Computed values

Crystal; Symmetry; Method; Remark; E_f [eV/atom]
Zr3B4; Immm, orthorhombic; r2SCAN+D3(BJ)-ATM; -; -0.90
ordered AgIn0.5Al0.5SSe; C2, monoclinic; PBEsol+D3; doubtful: it includes the strain energy of another functional's geometry; -0.54
La6CoO12; R-3, rhombohedral; HSE06; -; -2.78
BaCoCu2O4; P4/mmm; r²SCAN; -; -1.38